Calculated properties

crystal  case  method  remark  isotropic ⁷³Ge hyperfine constant [MHz]  ⁷³Ge axial hyperfine parameter b (defined by A∥ = a + 2b) [MHz]
Ge  v_Ge–C_Ge center, at the measured lattice, charge -1, spin 1/2, about Cs symmetry, nucleus: Ge with 4 Ge at 2.45 to 2.46 Å, 5.81 Å from the atom with the most spin  PBEsol on HSE06 geometries  sensitive to the k-mesh; the isotropic part lacks core polarization  -3.59  -0.55